Simulation summary

Task: estimate the PBEsol0 result for ZnSe (space group R3m).
Answer: calculated direct gap Eg,dir 2.980 eV
In the lab, ZnSe (F-43m) shows a band gap of 2.6 eV (300 K).

Task: estimate the DFT-r2SCAN result for Cd₂HgBe₂Te₅ (space group R3m).
Answer: calculated direct gap Eg,dir 1.067 eV

Q: What does RS-DDH give for AlBAs₂ (space group P4̄m2) (-1% biaxial strain in the (001) plane)?
A: The calculated direct gap Eg,dir is 1.294 eV.

Task: estimate the DFT-HSE06 result for Sn₂S₃Se (space group Ima2) (-3% biaxial strain in the (001) plane).
Answer: calculated direct gap Eg,dir 1.317 eV

Task: estimate the DD-PBE0 result for BaB2HfO6 (space group R-3c).
Answer: calculated direct gap Eg,dir 8.025 eV

Q: What does DD-r2SCANH give for In₃Al₄P₄As₃ (space group R3m)?
A: The calculated direct gap Eg,dir is 1.980 eV.

Q: What does DFT-HSE06 give for Cs₂KRbCa₄Sb₄ (space group I4mm) (-1.5% uniaxial strain along [100], other dimensions held)?
A: The calculated direct gap Eg,dir is 2.241 eV.

Q: What does DFT-HSE06 give for Al₄CN₂O (space group I4̄2m)?
A: The calculated direct gap Eg,dir is 3.592 eV.

Q: What does DFT-PBEsol give for Sr3Se2Te (space group P-3m1)?
A: The calculated direct gap Eg,dir is 2.204 eV.

Q: What does DFT-r2SCAN give for Ba2SeTe (space group P4/mmm)?
A: The calculated direct gap Eg,dir is 2.121 eV.

Task: estimate the DFT-HSE06 result for Ba₃SiS₄O (space group R3m).
Answer: calculated direct gap Eg,dir 3.918 eV

Task: estimate the DFT-HSE06 result for SrMg₅Sb₄ (space group P3̄m1).
Answer: calculated direct gap Eg,dir 1.795 eV